First-principles data

Task: estimate the rev-vdW-DF2 result for CH₂NH adsorbed on C49 TiSi₂(021) with Si termination (a < c < b setting) (remark: the surface itself rearranges).
Answer: zero-point energy change on adsorption (ΔZPE) 0.08 eV, net QTAIM charge on the adsorbate -1.17 e, adsorbate-induced work function change, one adsorbate per 1.36 nm² -0.28 eV and ω_max of the adsorbate (harmonic) 3324 cm-1

Task: estimate the rev-vdW-DF2 result for CH₂NH₂ adsorbed on Si-terminated PtSi(011) (axes b < a < c).
Answer: net QTAIM charge on the adsorbate -0.59 e, adsorbate-induced work function change, one adsorbate per 1.58 nm² -0.85 eV and ω_max of the adsorbate (harmonic) 3381 cm-1